First-principles data

We ran r2SCAN+rVV10 on half-Heusler CdLiP and found that its compression modulus is 61 GPa.